First-principles data

DFT (r2SCAN) run on K2Mn3S4 (P2/c), at 300 K finished: cubic anharmonicity of the forces at classical thermal amplitudes as a percentage of the harmonic term = 23, Γ_4ph as a percentage of Γ_total for heat-carrying phonons = 21, percentage of κ_lat carried by phonon coherences = 16
DFT (r2SCAN) run on CaSnO2S (P4mm) finished: maximum Pockels coefficient r_max = 4.10 pm/V, largest EO figure of merit n³r = 44.9 pm/V, largest electro-optic n³r normalised to the permittivity along the field = 4.45 pm/V
DFT (r2SCAN) run on BaZnBi2 (I4/mmm), Ba 3d XPS peak, reference: barium, in space group 229 finished: Fermi-level-referenced binding energy (BE) = 780.02 eV, XPS binding energy shift = -0.48 eV, core-level shift excluding final-state screening = -1.00 eV, final-state screening contribution to the chemical shift = 0.53 eV
DFT (r2SCAN) run on InGaTeO6 (P-31c) finished: root-mean-square displacement of oxygen along the c axis at 298 K = 0.076 Å, rms displacement of O perpendicular to c at 298 K = 0.070 Å